When the reaction RhCp(CO)2* → RhCp(CO)* + CO* on Rh(211) precovered with 7.9 O per nm² (surface cell area 1.78 nm²) is calculated with harmonic transition-state theory on RPBE//rev-vdW-DF2 (remark: the layer rearranges into a higher form than its reference, and a lower one may exist; an adsorbate's ring lies on the surface, and has nearly left its metal; the barrier may be too high, as the path starts above the reactants' lowest state; may be too fast, as any rise to the separated fragments isn't counted; the reactant is unbound in this method, so this means little), the 200 °C forward rate constant, log10(k/s⁻¹) is 6.3, the 300 °C forward rate constant, log10(k/s⁻¹) is 7.4 and the 400 °C forward rate constant, log10(k/s⁻¹) is 8.3.
When the reaction Mo(CH2CHCH2)Cp(CO)2* → Mo(cyclo[CCHCHCHCH])(CH2CHCH2)(CO)2* + H* on Mo(321) precovered with 10.8 NH per nm² (surface cell area 1.67 nm²) is calculated with harmonic transition-state theory on r2SCAN+rVV10//rev-vdW-DF2 (remark: the same calculation in rev-vdW-DF2 missed its lab check on clean surfaces' barriers; an adsorbed state may be short-lived; it may split as it lands; the barrier may be far too high, as the top wasn't joined to the reactant; no saddle, as the path falls straight to the products; may be too fast, as any rise to the separated fragments isn't counted), the 200 °C forward rate constant, log10(k/s⁻¹) is 6.6, the 300 °C forward rate constant, log10(k/s⁻¹) is 7.4 and the 400 °C forward rate constant, log10(k/s⁻¹) is 8.0.